Computed values

According to SevenNet-0 (machine-learned potential), CdZnSnO4 in Pmma (-1.6% biaxial strain in the (001) plane) has a ΔE vs. the undeformed cell of 3.758 meV/atom and a mean biaxial stress (tension positive) of -2.832 GPa.
At the PET-OMAD-S (machine-learned potential) level, WGeSi in Cmcm (+2% isotropic strain within the (010) plane) shows a ΔE vs. the undeformed cell of 14.99 meV/atom and a mean biaxial stress (tension positive) of 8.198 GPa.
According to PET-MAD-S 1.6 (machine-learned potential), NbW2Mo3 in C2/m (+1.6% biaxial strain in the (001) plane) has a ΔE vs. the undeformed cell of 8.699 meV/atom and a mean biaxial stress (tension positive) of 5.331 GPa.
At the DFT-LDA level, Pb$_{2}$NbTiO$_{6}$ in P4/mmm (+3.6% isotropic strain within the (110) plane) (remark: doubtful) shows a ΔE vs. the undeformed cell of 27.08 meV/atom.
According to PET-OMat-S (machine-learned potential), WCr2B3 in Amm2 (+2% biaxial strain in the (001) plane) has a ΔE vs. the undeformed cell of 11.70 meV/atom and a mean biaxial stress (tension positive) of 9.920 GPa.
According to PET-OMat-S (machine-learned potential), Cu5NiSn2 in Amm2 (-2% biaxial strain in the (010) plane) has a ΔE vs. the undeformed cell of 5.857 meV/atom and a mean biaxial stress (tension positive) of -3.178 GPa.
According to DFT-LDA, 2H-CuGaO2 in P63/mmc (-1% biaxial strain in the (11-20) plane) has a ΔE vs. the undeformed cell of 3.154 meV/atom and a mean biaxial stress (tension positive) of -4.525 GPa.
According to PBE+D3(BJ), Se (elemental selenium) in P3$_{1}$21 (-3% isotropic strain within the (0001) plane) has a ΔE vs. the undeformed cell of 4.753 meV/atom and a mean biaxial stress (tension positive) of -1.123 GPa.
At the r2SCAN meta-GGA level, eta′-Cu$_{6}$Sn$_{5}$ (biaxially strained by +3% in the (001) plane, cell otherwise fixed) (remark: doubtful) shows a ΔE vs. the undeformed cell of 20.13 meV/atom.
At the GFN1-xTB (tight binding) level, Bi6TeSe5 in P3m1 (-1.5% biaxial strain in the (0001) plane) shows a ΔE vs. the undeformed cell of 2.659 meV/atom and a mean biaxial stress (tension positive) of -1.024 GPa.
According to SevenNet-l3i5 (machine-learned potential), Cr$_{4}$S$_{3}$Se$_{3}$ in R3 (-0.8% strain applied along the [0001] axis) has a ΔE vs. the undeformed cell of 0.178 meV/atom and a uniaxial stress (tension positive) of -0.364 GPa.
According to rev-vdW-DF2, AuBr in P42/ncm (+1.6% biaxial strain in the (001) plane) has a ΔE vs. the undeformed cell of 1.507 meV/atom and a mean biaxial stress (tension positive) of 0.512 GPa.
At the SevenNet-l3i5 (machine-learned potential) level, MgScAlO$_{4}$ in R3m (+1.6% strain applied along the [11-20] axis) shows a ΔE vs. the undeformed cell of 1.506 meV/atom and a uniaxial stress (tension positive) of 2.708 GPa.
At the r2SCAN meta-GGA level, Ge$_{4}$SSe$_{3}$ in Pm (+3.6% strain along [100], no Poisson relaxation) (remark: doubtful: it includes the strain energy of another functional's geometry) shows a ΔE vs. the undeformed cell of 4.275 meV/atom.
According to PW91, InGaAs2 in P3m1 (+3% biaxial strain in the (11-20) plane) has a ΔE vs. the undeformed cell of 15.55 meV/atom and a mean biaxial stress (tension positive) of 3.109 GPa.
At the PET-MAD-S 1.6+D3(BJ) (machine-learned potential) level, InGa$_{2}$Al$_{3}$As$_{6}$ in Pm (sheared by +4.5% between the [010] and [001] axes) shows a ΔE vs. the undeformed cell of 5.051 meV/atom and a τ of 1.528 GPa.
At the AM05 level, zinc-blende InAs in F-43m (+1% biaxial strain in the (110) plane) shows a ΔE vs. the undeformed cell of 1.758 meV/atom and a mean biaxial stress (tension positive) of 0.994 GPa.
At the GFN1-xTB (tight binding) level, titanium(IV) oxide-B (+3.6% strain applied along the [001] axis) shows a ΔE vs. the undeformed cell of 7.381 meV/atom and a uniaxial stress (tension positive) of 5.927 GPa.
According to PET-MAD-S 1.6 (machine-learned potential), NaScSe2O6 in Pnma (+4.5% shear strain between [010] and [100]) has a ΔE vs. the undeformed cell of -1.117 meV/atom and a τ of 0.692 GPa.
At the PET-OMAD-S (machine-learned potential) level, Ni$_{2}$Cu$_{3}$ in I4/mmm (+1% strain applied along the [110] axis) shows a ΔE vs. the undeformed cell of 0.309 meV/atom and a uniaxial stress (tension positive) of 0.928 GPa.
According to GFN1-xTB (tight binding), alpha-trisilicon tetranitride (-1% isotropic strain within the (0001) plane) has a ΔE vs. the undeformed cell of 2.528 meV/atom and a mean biaxial stress (tension positive) of -3.552 GPa.
According to bond-order (force field), CdZnTe$_{2}$ in R3m (sheared by +1.2% between the [1-100] and [0001] axes) has a ΔE vs. the undeformed cell of 0.290 meV/atom and a τ of 0.252 GPa.
According to PBEsol+D3(BJ)-ATM, LiOH (anhydrous lithium hydroxide) in P4/nmm (-2.4% strain applied along the [110] axis) has a ΔE vs. the undeformed cell of 1.199 meV/atom and a uniaxial stress (tension positive) of -1.952 GPa.
According to DFT (PBE), KScO$_{2}$ in R-3m (-0.8% isotropic strain within the (0001) plane) has a ΔE vs. the undeformed cell of 1.678 meV/atom and a mean biaxial stress (tension positive) of -2.149 GPa.
At the Tersoff (force field) level, SiGe in P6$_{3}$mc (-3% isotropic strain within the (0001) plane) shows a ΔE vs. the undeformed cell of 25.33 meV/atom and a mean biaxial stress (tension positive) of -6.545 GPa.
According to DFT (PBE), a sheet of SnGeSb$_{4}$Te$_{8}$ (in-plane uniaxial ε = +1.6%, ⊥ shortest lattice translation) has a ΔE vs. the undeformed cell of 1.294 meV/atom and a σ$_{2D}$ (uniaxial, tensile positive) of 1.152 N/m.
At the r2SCAN meta-GGA level, rock-salt SnTe in Fm-3m (-1.5% biaxial strain in the (001) plane) shows a ΔE vs. the undeformed cell of 6.316 meV/atom and a mean biaxial stress (tension positive) of -2.153 GPa.
According to rigid-ion Morse (force field), SnSiGe$_{2}$O$_{8}$ in P-1 (+0.5% isotropic strain within the (001) plane) has a ΔE vs. the undeformed cell of 0.723 meV/atom and a mean biaxial stress (tension positive) of 2.346 GPa.
At the MACE-MPA-0 (machine-learned potential) level, Ca3ZnF8 in Cmmm (-3.6% biaxial strain in the (100) plane) shows a ΔE vs. the undeformed cell of 22.13 meV/atom and a mean biaxial stress (tension positive) of -6.898 GPa.
At the MACE-MPA-0 (machine-learned potential) level, Pb$_{2}$HfTiO$_{6}$ in P4mm (biaxially strained by +1.6% in the (001) plane, cell otherwise fixed) shows a ΔE vs. the undeformed cell of 7.017 meV/atom and a mean biaxial stress (tension positive) of 4.895 GPa.
According to PET-OMat-S (machine-learned potential), FeNiGe$_{2}$ in Pmc2$_{1}$ (biaxially strained by -2.25% in the (001) plane, cell otherwise fixed) has a ΔE vs. the undeformed cell of 12.82 meV/atom and a mean biaxial stress (tension positive) of -7.323 GPa.
At the DFT (PBE) level, PtNiSi$_{2}$ in Pmc2$_{1}$ (biaxially strained by -2.4% in the (100) plane, cell otherwise fixed) (remark: doubtful) shows a ΔE vs. the undeformed cell of 20.14 meV/atom.